Computed values

Formula & Symmetry & System & Functional & Theoretical minimum direct energy gap [eV] \\
\hline
trigonal AsSeBr & P3m1, no. 156 & - & r2SCAN+rVV10 & 1.381 \\
orthorhombic FeC$_{4}$O$_{4}$ & Ibam, no. 72 & uniaxial strain ε = +1% along [100] & HSE06 hybrid DFT & 3.107 \\